Simulation summary

formula & symmetry & theory & result \\
\hline
Rh5In6 & Immm & r2SCAN meta-GGA & bulk resistivity times mean free path along the axis where the product is largest 29.3 ×10⁻¹⁶ Ω m² \\
Sr$_{3}$Ir$_{4}$In$_{4}$ & #217 & r2SCAN meta-GGA & principal component of the electric field gradient at the strontium site -10.7 ×10²¹ V/m²; asymmetry parameter of the electric field gradient at Sr 0.00; Sr quadrupolar coupling magnitude 78.7 MHz; highest-frequency Sr NQR line 13.1 MHz; principal component of the electric field gradient at the indium site -21.4 ×10²¹ V/m²; asymmetry parameter of the electric field gradient at In 0.00 \\
Ca$_{2}$Mg$_{5}$Ag$_{5}$ & #47 & r2SCAN meta-GGA & DOS(E$_{F}$) 0.46 per eV per atom \\
Rb$_{2}$AuI$_{8}$ & #12 & r2SCAN+rVV10 & ħω_p 1.47 eV; rms band velocity at the Fermi level 5.18 ×10⁵ m/s; ρ$_{0λ}$ product 126 ×10⁻¹⁶ Ω m²; ω$_{p}$,min 0.21 eV; max. plasma freq. 2.51 eV; resistivity × MFP along the best axis 43.9 ×10⁻¹⁶ Ω m² \\
SrLa2YSe4 & P2/m & r2SCAN+rVV10 & real part of the dielectric function at 633 nm -0.57; imaginary relative permittivity (2nk) at 633 nm 3.0 \\
C$_{12}$H$_{22}$CoN$_{4}$O$_{6}$ & #2 & r2SCAN+rVV10 & band-gap shift per unit pressure -25.6 meV/GPa; theoretical band-gap deformation potential dE_g/d ln V 0.44 eV; theoretical volume deformation potential of the minimum direct band gap 0.34 eV; normalized volume derivative of the magnetic moment, (V/M)(dM/dV) -0.01; K 17.3 GPa \\
pyrite-type PtAs$_{2}$ & - & r2SCAN meta-GGA & closest As–As contact distance 2.42 Å; distance between the nearest platinum and arsenic atoms 2.51 Å \\
CsNaLiH3 & Cmcm & r2SCAN meta-GGA & electron effective mass m$_{e}$* along the b direction 0.45 m_e; electron effective mass m$_{e}$* along the c direction 0.51 m_e; electron effective mass along [100] 0.55 m_e \\